First-principles data

[HISS] oxygen-vacancy–fluorine complex near the interface of an amorphous Al2O3 film on amorphous SiO2, 0.5 Å from interface 2 on the amorphous Al2O3 side (remark: one site in one model; includes a wider rearrangement of the stack; a lower structure may be missing; not checked against measurements): energy change on passivation, atoms exchanged with F2 molecules, Fermi level at midgap of amorphous Al2O3 (negative if exothermic) = -5.55 eV, reaction energy for passivating the defect with HF and liberating 1/2 H2, Fermi level at the middle of the amorphous Al2O3 band gap (exothermic negative) = -2.51 eV
[r2SCAN meta-GGA] oxygen-vacancy–fluorine complex near the interface of an amorphous Al2O3 film on amorphous In3GaZn2O8, 6.7 Å from interface 2 on the amorphous In3GaZn2O8 side (remark: one site in one model; the defect moves or rebonds away from this site; a lower structure may be missing; includes a wider rearrangement of the stack; its depth differs with its charge; not checked against measurements): energy change on passivation, atoms exchanged with F2 molecules, Fermi level at midgap of amorphous In3GaZn2O8 (negative if exothermic) = -2.79 eV, reaction energy for passivating the defect with HF and liberating 1/2 H2, Fermi level at the middle of the amorphous In3GaZn2O8 band gap (exothermic negative) = 0.03 eV
[r2SCAN meta-GGA] Ge dangling bond (backed by three Ge) with added F near the interface of GeO2 on Ge(001) (model 2), located in Ge, interface 1 at a distance of 2.3 Å (remark: one site in one model; the site was built around H, so may be tight; a lower structure may be missing; not checked against measurements): defect passivation energy with chemical potentials set by F2 molecules (Fermi energy at Ge midgap, negative if exothermic) = -3.62 eV, passivation energy with HF, releasing 1/2 H2 (negative if exothermic, Fermi level at Ge midgap) = -0.80 eV
[HSE06 hybrid DFT] V_O + 2 F near the m-HfO2(001)/a-SiO2 interface, at a depth of 2.5 Å in monoclinic HfO2 from interface 1 (remark: one site in one model; not checked against measurements): passivation reaction energy (negative if exothermic) exchanging atoms with F2 molecules (Fermi level at mid-gap of monoclinic HfO2) = -8.08 eV, passivation reaction energy (negative if exothermic) from 2 HF, releasing H2 (Fermi level at mid-gap of monoclinic HfO2) = -2.27 eV
[HISS] regular Si-Si bond with 2 added F atoms near the SiO2/Si0.75Ge0.25(001) interface, Si0.75Ge0.25 strained to Si, 1.5 Å from interface 1 on the Si0.75Ge0.25 side (remark: one site in one model; includes a wider rearrangement of the stack; its depth differs with its charge; not checked against measurements): final-minus-initial energy of the passivation reaction, exchanging atoms with molecular F2, at E_F = E_v + E_g/2 of Si0.75Ge0.25 = -7.81 eV, passivation reaction energy (negative if exothermic) from 2 HF, releasing H2 (Fermi level at mid-gap of Si0.75Ge0.25) = -1.73 eV